Crystal	Space group	System	Theory	Remark	Result
a-InGaZnO (In:Ga:Zn = 1:3:6)	-	O atom (bonded to 1 Ga and 2 Zn; 2.99 Å from the defect) at interstitial H (charge -1; as H on metal; nearest metals Zn at 1.7 Å, Ga at 1.7 Å, Zn at 2.5 Å, Zn at 2.9 Å and Zn at 3.1 Å)	DFT (r2SCAN)	such values missed their lab check; a learned potential made the glass; usually not the lowest form at this charge	quadrupole coupling C_Q of ¹⁷O 4.66 MHz; field-gradient asymmetry η 0.85
pristine (111) facet of Ag	-	ordered monolayer of the alkyne C12H5F17 (R-C≡CH → RCC* + ½ H2, R = 1H,1H,2H,2H-perfluorodecyl)	rev-vdW-DF2	this kind of calculation missed its lab check	packing density with the lowest energy per molecule (out of 2.32, 2.78 and 3.47) 3.47 molecules/nm²
step Si3H8* + F* → SiH3SiH2SiH2* + HF* on Si-terminated TaSi2(10-12) at a pre-existing F coverage of 15.7 per nm²	-	1.53 nm² cell	RPBE//rev-vdW-DF2	the layer has a lower arrangement that the search missed; the barrier may be far too high, as the path may not begin at the reactant's lowest pose; the surface itself rearranges; the layer rearranges into a higher form than its reference, and a lower one may exist; the search may have missed a lower arrangement of the layer; may include a further rebuilding of the surface; the clean surface was searched harder than the layer; it binds differently on the clean surface; the clean surface's value is doubtful	energy of the transition state less that on the clean surface, both relative to the gas 1.75 eV
amorphous InGaZnO4 of low density (4.75 g/cm³)	-	O atom (of those within 4 Å) whose 1s level changes most at an O vacancy (charge +2)	LAK with a full core hole on r2SCAN geometries	such values missed their lab check; a learned potential made the glass; some sites aren't minima in HSE06; some sites include a lasting rearrangement of the glass	shift of the onset of the O K-edge absorption (relative to the same atom without the defect, mean over the 3 sites where it's bonded to 3 In and 1 Zn) -0.66 eV; shift of the onset of the O K-edge absorption (relative to the same atom without the defect, mean over the 6 sites where it's bonded to 1 In and 2 Ga) -0.42 eV; shift of the onset of the O K-edge absorption (relative to the same atom without the defect, mean over the 5 sites where it's bonded to 1 In, 1 Ga and 1 Zn) 0.16 eV; shift of the centroid of the O K-edge absorption (relative to the same atom without the defect, mean over 36 sites) -0.10 eV; shift of the centroid of the O K-edge absorption (relative to the same atom without the defect, lowest of 36 sites) -0.56 eV; shift of the centroid of the O K-edge absorption (relative to the same atom without the defect, highest of 36 sites) 0.40 eV
amorphous In-Ga-Zn oxide (In:Ga:Zn = 10:1:1)	-	O atom (bonded to 4 In; 3.79 Å from the defect) at interstitial H (charge -1; as a hydroxyl; nearest metals Ga at 2.7 Å, Zn at 2.7 Å, In at 2.8 Å, In at 3.0 Å and In at 3.2 Å)	LAK on r2SCAN geometries	such values missed their lab check; a learned potential made the glass; it may ionize in a larger cell; metals trap two of the electrons, and in HSE06 such forms are almost never as stable as charge +1; includes a lasting rearrangement of the glass	quadrupole coupling C_Q of ¹⁷O -2.24 MHz
Al(CH3CH(CH2)CH3)(N(CH3)2) adsorbed on Al-terminated D023-ZrAl3(110)	-	-	r2SCAN+rVV10//rev-vdW-DF2	the same calculation in rev-vdW-DF2 missed its lab check	formation energy (against Al(s), CH4(g), NH3(g) and H2(g)) 2.76 eV
SiO2	-	PKA on the Si sublattice, α-quartz structure, bonded to 4 O, 180-atom cell at 0 K, kicked along [-0.41 0.18 0.24 -1], 51° from pointing at a bonded neighbour, on a line that passes 1.2 Å from the O atom 1.1 Å ahead	r2SCAN molecular dynamics	-	farthest excursion of the struck atom (after a recoil of 32.6 eV) 3.63 Å; farthest excursion of the struck atom (after a recoil of 35.7 eV) 5.72 Å; farthest excursion of the struck atom (after a recoil of 39.1 eV) 7.22 Å; farthest excursion of the struck atom (after a recoil of 42.8 eV) 7.89 Å
wurtzite GaN	P6_3mc, no. 186	Be_Ga–Fe_Ga complex, charge 0, spin 3, about C1 symmetry, nucleus: Ga with 4 N at 1.95 Å, 3.17 Å from the atom with the most spin	DD-PBE0 on HSE06 geometries	a state with opposed spins is lower; not HSE06's ground state; the isotropic part lacks core polarization	isotropic ⁶⁹Ga hyperfine coupling a 5.85 MHz; axial ⁶⁹Ga hyperfine coupling b (A∥ = a + 2b) 0.89 MHz